Formula & Case & Theory & Remark & Result \\
\hline
W(110) (clean surface) & reaction HfCl4 → HfCl3* + Cl* at a full inhibitor layer of butanethiol (bound by BuSH → C4H9S* + ½ H2; 6.1 per nm²), in-plane cell area 1.48 nm², pressure of the gas 10 Pa & transition-state theory on r2SCAN+rVV10 & not checked against measurements; from a constrained structure, not a true saddle; the final products' energy is unknown; the top may be a constrained point on the way into the layer; with estimated vibrations & log10(r_net / s⁻¹) per site at 150 °C, competing reactions neglected -42.5; log10(r_net / s⁻¹) per site at 250 °C, competing reactions neglected -34.6; log10(r_net / s⁻¹) per site at 350 °C, competing reactions neglected -29.2 \\
a-HfO2 slab with 6.7 surface OH per nm² & tetrakis(dimethylamido)hafnium adsorbed on a full inhibitor layer of 1-octanethiol (bound by OctSH + OH* → C8H17S* + H2O; 4.2 per nm²), in-plane cell area 1.19 nm², pressure of the gas 10 Pa & transition-state theory on rev-vdW-DF2//r2SCAN+rVV10 & not checked against measurements; one patch of a glass that a learned potential made; with estimated vibrations & log10 of the equilibrium fractional coverage of the molecular (non-dissociated) precursor state at 250 °C, ignoring its reactions -10.5 \\
bare TiN(100) slab & reaction Y(MeCp)3 → C18H20Y* + H* (by C-H scission, on the surface's metal atoms; Y(MeCp)3 = tris(methylcyclopentadienyl)yttrium), 1.16 nm² periodic slab model & r2SCAN+rVV10 & - & d_TS(C–H) of the bond cleaved in the reaction 1.46 Å; lower bound on the magnitude of the imaginary vibrational frequency at the transition state 1149 cm-1; ZPE correction to E_TS (reference: separated reactants) -0.23 eV \\
a-SiO2 slab with 4.1 surface OH per nm² & dicarbonyl(methylcyclopentadienyl)(nitrosyl)molybdenum adsorbed on a full inhibitor layer of acetic acid (bound by AcOH + OH* → C2H3O2* + H2O; 3.4 per nm²), less one molecule per cell,, 1.45 nm² periodic slab model & r2SCAN+rVV10 & not checked against measurements; one patch of a glass that a learned potential made; the slab has a lower form & adsorption energy for molecular (undissociated) adsorption, negative if favourable -0.78 eV \\
bare Cu(111) & reaction C5H7N2* + H2O → IMe + OH* at a full inhibitor layer of 1,3-dimethylimidazol-2-ylidene (bound by IMe → C5H7N2* + ½ H2; 3.4 per nm²), 1.48 nm² cell & r2SCAN+rVV10 & this method missed its lab check on layers' densities and losses & activation energy E_a referenced to the adsorbed state 0.80 eV; saddle-point energy relative to the isolated reactants 0.32 eV; reaction energy before product desorption, relative to the separated reactants -0.56 eV; ΔE, separated reactants → separated products 0.61 eV; by-product desorption energy 1.16 eV \\
Ru(0001) (clean surface) & reaction SiC4H10* + SiC4H9* + H* → Si2C4H11* + C4H9* at a full inhibitor layer of butylsilane (bound by SiH3(nBu) → SiC4H10* + H2; 6.3 per nm²), 1.57 nm² periodic slab model & r2SCAN+rVV10 & - & d_TS(Si–C) of the bond cleaved in the reaction 2.48 Å; lower bound on the magnitude of the imaginary vibrational frequency at the transition state 345 cm-1; zero-point energy correction to the activation energy -0.07 eV \\